Pb6SSe4Te [P3m1], +2.4% biaxial strain in the (0001) plane, other dimensions held by HSE06 -> average nearest-neighbor distance 3.093 Å, minimum distance from S to its nearest neighbors 3.018 Å, maximum distance from S to its first-shell neighbors 3.124 Å
triclinic HfGeSn2Se8 [P-1], on the lattice of HfZrSn2Se8 by r2SCAN+D3(BJ) -> average nearest-neighbor distance 2.649 Å, average Ge-site bond length (6 nearest neighbors) 2.613 Å
monoclinic Si3C4 [C2/m], +1.5% shear strain between [100] and [010] by HSE06 -> average nearest-neighbor distance 1.701 Å, minimum distance from C to its nearest neighbors 1.562 Å, maximum distance from C to its first-shell neighbors 1.921 Å
orthorhombic TiNbW2Al12 [Pmmm], +1.5% uniaxial strain along [100], other dimensions held by r2SCAN -> average nearest-neighbor distance 2.706 Å, minimum distance from Al to its nearest neighbors 2.692 Å, maximum distance from Al to its first-shell neighbors 2.871 Å
orthorhombic YZnAl [Imm2], on the lattice of YZnGa by r2SCAN -> average nearest-neighbor distance 2.699 Å, average Al-site bond length (3 nearest neighbors) 2.529 Å
tetragonal Cs2InH5 [P4/mmm], +2% uniaxial strain along [110], other dimensions held by HSE06 -> average nearest-neighbor distance 2.245 Å, minimum distance from In to its nearest neighbors 1.922 Å, maximum distance from In to its first-shell neighbors 2.066 Å
orthorhombic La2CuN3 [Immm], +2.4% biaxial strain in the (100) plane, other dimensions held by r2SCAN -> average nearest-neighbor distance 2.192 Å, minimum distance from Cu to its nearest neighbors 2.009 Å, maximum distance from Cu to its first-shell neighbors 2.012 Å
hexagonal Li2Ba2SbBi [P-6m2], +1.5% shear strain between [0001] and [11-20] by HSE06 -> average nearest-neighbor distance 3.114 Å, minimum distance from Ba to its nearest neighbors 3.627 Å, maximum distance from Ba to its first-shell neighbors 3.707 Å